DFT results

Formula & Space group & System & Theory & Remark & Result \\
\hline
Ga2NP & #156 & - & MACE-MPA-0 (machine-learned potential) & - & average volume per atom 16.1 Å3/atom \\
Cs6OCl4 & #167 & - & LAK & doubtful: it includes the strain energy of another functional's geometry & E_form -2.01 eV per atom \\
Sn3ZnO4 & #8 & - & DFT (LDA) & - & average electron effective mass 0.45 m_e \\
Fe5PtNi4 & #123 & shear strain of +3.6% between the [100] and [001] directions & DFT-PBEsol & - & nearest-neighbor distance averaged over all atoms 2.460 Å; minimum distance from Fe to its nearest neighbors 2.450 Å; longest Fe–neighbour distance in the first coordination sphere 2.690 Å \\
SnSiO4 & #65 & at 2 GPa & DFT-PBE & - & cell length a 6.307 Å; b-axis lattice constant 6.478 Å; unit cell dimension c 2.970 Å; density ρ 5.770 g/cc; nearest-neighbor distance averaged over all atoms 1.848 Å; minimum distance from Sn to its nearest neighbors 2.030 Å \\
AuSbH4 & #65 & at 4.5 GPa & PBE+D3(BJ) & - & electronic density of states near the Fermi level (within about 0.2 eV) 0.184 states/eV per atom \\
CaO3 & #25 & - & SevenNet-0 (machine-learned potential) & doubtful: it relaxed to a cell whose proportions differ from the given one's by over 8% & E_form -0.95 eV per atom \\
Ti3Ta2Al11 & #99 & +1.2% axial strain in the [100] direction & DFT-PBEsol & - & electronic density of states near the Fermi level (within about 0.4 eV) 0.411 states/eV per atom; E(ε) − E(0) 1.137 meV per atom; uniaxial stress (tension positive) 1.929 GPa \\
Sc3GaN4 & #123 & - & SevenNet-0 (machine-learned potential) & - & Hill-averaged shear modulus GH 124.8 GPa; Hill Young's modulus EH 316.1 GPa; elastic stiffness coefficient c11 406.1 GPa; elastic stiffness coefficient c12 143.6 GPa; elastic stiffness coefficient c13 142.0 GPa; elastic stiffness coefficient c33 366.1 GPa \\
LaMnFeGe2 & I-4m2 & +4.5% uniaxial strain along [110] & DFT-PBE & doubtful & electronic density of states near the Fermi level (within about 0.2 eV) 0.918 states/eV per atom; spin polarization ratio near the Fermi energy 21.84 %; largest local spin magnetic moment μ_spin 2.959 Bohr magnetons; E(ε) − E(0) 10.80 meV per atom; uniaxial stress (tension positive) 3.651 GPa \\
Pb3Si & #160 & - & DFT-r2SCAN & - & E_form 0.34 eV per atom \\
Zr10V3Si & P63/mmc & - & DFT-PBE & - & magnetic moment 0.00 Bohr magnetons per atom \\
PtNi3Si4 & #6 & - & r2SCAN+rVV10 & - & average volume per atom 12.6 Å3/atom \\
In5AlAs4N2 & #25 & - & DFT-HSE06 & - & theoretical electronic band gap 0.00 eV \\
Ge3Si & #186 & -2.4% biaxial strain in (0001), no Poisson relaxation & DFT-PBEsol & without LO-TO splitting & maximum zone-center phonon frequency (no LO-TO splitting) 420 cm-1 \\
titanium monoarsenide & #225 & ε_biax = -1.5% in the (001) plane & optB88-vdW & - & average volume per atom 17.2 Å3/atom \\